Crystal; Space group; System; Theory; Remark; Result
monoclinic Hf0.5Zr0.5O2 (P21/c) alloyed with Sn at 6.25% of the metal sites; -; coherent with the (111) plane of the polar phase at +2% biaxial strain, in its own most stable orientation, one SQS supercell (Hf15Zr15Sn2O64); r2SCAN; not checked against measurements; film energy relative to the polar orthorhombic phase (Pca2_1) film -9.9 meV per formula unit
pristine Si0.5Ge0.5(100) with buckled dimers in a p(2×2) arrangement; -; Cl atom (bonded to Mo, and to Si of the surface) of intact adsorbed MoO2Cl2, 0.82 nm⁻² coverage; r2SCAN on r2SCAN+rVV10 geometries; "one random arrangement of the alloy; at best metastable, as a reacted form is lower; less sure, as electrons probably drifted into a level that the hole pulls down"; "Bader charge on Cl in the core-hole state, including the charge of the hole -0.04 e; screening electrons gained by the adsorbate with the core hole (Bader count, which overstates charge transfer) 0.33"
monoclinic HfO2; P21/c; Os on Hf's site, charge 0, spin 1, about C1 symmetry, nucleus: Hf with 7 O at 2.04 to 2.29 Å, 3.35 Å from the atom with the most spin, mean of 2 alike; r2SCAN on HSE06 geometries; -; atomic spin population (Voronoi partitioning) 0.002 electrons
Ge–Si oxidation by H2O2(aq) in SiGe modeled as the GeH2(SiH3)-SiH3 cluster; -; no additional explicit waters, 1 M etchant, concerted oxidation; ωB97M-V/SMD//B3LYP-D4; "this method missed its lab check; the change with temperature is unreliable; ωB97M-V's barriers for Ge and SiGe are far above those from measured etch rates"; "Gibbs energy of activation at 80 °C taken as the largest increase from the reactants or any preceding minimum 166.4 kJ/mol; log10 of the pseudo-first-order Eyring rate constant per bond in s⁻¹ at 80 °C and 1 mol/L etchant -11.8"
CdS:Al (wurtzite, P6₃mc) with Al replacing 1.39% of the Cd atoms (2.8×10²⁰ cm⁻³); -; periodically repeated neutral impurities, r2SCAN+rVV10 lattice of the pure host; r2SCAN; the same calculation in HSE06 missed its lab check; SOC-induced change in the optical effective mass (undoped host, rigid-band approximation, same electron concentration) 0.0 %
TiAlN2 (titanium aluminum nitride); I4_1/amd; one He atom captured by the Ti monovacancy, He with 6 NN N, one host atom moved: Al_Al → Al_Ti; r2SCAN; -; "minimum He-N distance 2.17 angstrom; He–vacancy distance (vacancy on the nearest ideal Al site) 0.01 angstrom"
C (carbon); Fd-3m; substitutional W impurity, charge -1, spin 1/2, about D2d symmetry, nucleus: C with 4 C at 1.50 to 1.56 Å, 2.6 Å from the atom with the most spin, mean of 8 alike; HSE06; -; "carbon-13 contact hyperfine coupling 11.6 MHz; ¹³C anisotropic hyperfine parameter b (A∥ = a + 2b) 1.28 MHz; atomic spin population (Voronoi partitioning) 0.009 electrons; site-projected net spin of s character (PAW sphere) 0.002 electrons; Np↑ − Np↓ in the atom's PAW sphere 0.004 electrons"
WOCl4 adsorbed on bare monoclinic ZrO2(-111); -; coverage 0.75 per nm², intact; RPBE-D3//r2SCAN+rVV10; "not checked against measurements; partly dissociated, with a bond stretched by over 18%"; binding energy to the surface (negative if bound) -2.49 eV
tetragonal strontium titanium trioxide; I4/mcm; Ni replacing Ti, total spin moment of 0 μB in the 0 charge state and 1 μB in the -1 charge state; HISS; "one charge is never the lowest (negative U); the carrier changes its orbital on the way; depends on the cell's size; may include a distortion of the host itself; from an extrapolated curve; such barriers missed their lab check, and real ones can be far lower"; ΔEb for electron capture, q = 0 (classical, from potential energy curves along the configuration coordinate) 0.53 eV
α-cristobalite SiO2(101) with 4.9 single silanols per nm²; -; "O atom (in C8H24N4O3Ta; bonded to C, O and Ta) of the adsorbed product of the step O-Ta(NMe2)4* + O3 → O-Ta(NMe2)3(NMeCH2-OOOH)* (earlier: Ta(NMe2)5 binds at O-H and loses NMe2 as HNMe2), coverage 0.61 per nm²"; r2SCAN ΔSCF on r2SCAN+rVV10 geometries; "not checked against measurements; the product may have lower forms; less sure, as electrons probably drifted into a level that the hole pulls down"; "O 1s binding energy shift relative to O bonded to O in gas-phase O3 -2.97 eV; final-state contribution to the O 1s core-level shift relative to O bonded to O in gas-phase O3 -2.30 eV"
GaAl3P4; P-43m; B on P's site, an ordered alloy, in the growth that favours it most, with chemical potentials relative to the elements of -0.2 eV for B and -1.05 eV for P; r2SCAN with HSE06 band edges + a polaron self-interaction correction; not checked against measurements; "formation energy at the VBM for charge state -1 4.04 eV; defect formation energy E^f for a mid-gap Fermi level 2.88 eV"
*CH3CH2CHC → *CH3CHCHC + *H over Ir(100); -; -; r2SCAN+rVV10//rev-vdW-DF2; not checked against measurements; reaction energy with each species adsorbed separately -0.50 eV
hydroxylated α-Al2O3(0001), with 15.3 bridging OH per nm²; -; "reaction O-H* + (O)2WF4* → (O)3WF3* + HF (later ligand exchange; following O-H* + WF6 → O-WF5* + HF and then O-H* + O-WF5* → (O)2WF4* + HF; the grafted W is bonded to two O and one OH of the surface), 1.37 nm² cell"; HSE06-D3(BJ)//r2SCAN+rVV10; r2SCAN+rVV10 missed its lab check on barriers; "activation energy 0.65 eV; backward activation energy from the adsorbed product complex 0.29 eV; overall barrier for reaction and desorption, taken as the largest uphill energy difference from any earlier to any later state 0.82 eV"
bare TiN(100); -; "Cl atom (bonded to W, and to Ti of the surface; Cl-W 2.56 Å, Cl-surface Ti 2.45 Å) of intact adsorbed WOCl4, coverage 0.86 per nm²"; RPBE ΔSCF on r2SCAN+rVV10 geometries; not checked against measurements; ΔBE(Cl 2p3/2) vs. Cl bonded to W in WOCl4(g) (adsorbate-free surface work function Φ added) -4.48 eV
amorphous In-Ga oxide (In:Ga = 3:1); -; "O atom (bonded to 3 In; 3.75 Å from the defect) at interstitial H (charge -1; as a hydroxyl; nearest metals In at 2.3 Å, In at 2.4 Å, In at 2.7 Å, In at 2.9 Å and In at 2.9 Å)"; r2SCAN; "such values missed their lab check; a learned potential made the glass; metals trap two of the electrons, and in HSE06 such forms are almost never as stable as charge +1"; "nuclear quadrupole coupling constant C_Q of ¹⁷O 5.12 MHz; electric field gradient asymmetry parameter 0.26"
GaN (gallium mononitride); P6_3mc; Ga-site Li at a full basal ⟨a⟩ screw dislocation, Burgers vector 1/3⟨11-20⟩, line along ⟨11-20⟩, core structure: shuffle set, in the middle of a six-membered ring, one defect per 12.7 Å of line; r2SCAN; this method missed its lab check in Si; "segregation energy to the dislocation for charge state -2, sign chosen so that positive means attraction 0.98 eV; segregation energy to the dislocation for charge state 0, sign chosen so that positive means attraction 1.62 eV; segregation energy to the dislocation for charge state -1, sign chosen so that positive means attraction 1.36 eV"